Simulation summary

La in place of Hf at the 180° domain wall on (010) in polar orthorhombic (Pca21) Hf0.5Zr0.5O2, with the tetragonal pattern kept and the polar layers in register, cations ordered in planes that alternate along c, at -2% biaxial strain across the polar axis, charge -1, defect at (0, 0, 0) of the non-polar parent's cell, one defect per 53 Å² of wall, wall moving with oxygen staying in its cation tetrahedron | r²SCAN on r²SCAN+rVV10 geometries (remark: not checked against measurements; the wall slides freely from some places; uncorrected for its images' field, which can attract the wall) | highest overall climb for the wall to pass the defect (easier direction): 0.475 eV | highest overall climb for the wall to pass the defect (harder direction): 0.625 eV
Mn in place of Ti paired with a vacancy of O at the head-to-tail 90° domain wall on (101) in tetragonal PbTiO3, 0 charge state, sites at (0.5, 0.5, 0.5) and (0.5, 0.5, 0) in units of the non-polar reference cell, wall area per defect 89 Å² | PBEsol on r²SCAN+rVV10 geometries (remark: not checked against measurements; a lower bound) | highest overall climb for the wall to pass the defect (easier direction): 0.345 eV | highest overall climb for the wall to pass the defect (harder direction): 0.362 eV | barrier for the same area of wall without the defect: 0.047 eV